r2SCAN+rVV10 predicts that cubic Mg3CdTe4(100) surface (P-43m) (top layer Cd (out of MgCd), then 2 Te, from the bulk band edges) has an electron affinity of 3.44 eV.
r2SCAN meta-GGA gives β-niobium monohydride(110) surface (top layer half a layer of NbH2, then Nb) a mean of the two principal surface stresses (tension positive) of 2.1 N/m.
r2SCAN with HSE06 band edges predicts that a Sr vacancy (VSr) in rhombohedral Ba3SrZn2W2O12 (R3m) (in the growth regime where the defect forms most readily) (remark: further charges may be stable) has an E_form (EF at midgap) of 1.54 eV.
r2SCAN with HSE06 band edges predicts that Nb at the Hf position (NbHf) in cubic hafnium(IV) sulfide (Fd-3m) (in the growth regime where the defect forms most readily) has an E_form (EF at midgap) of 0.31 eV.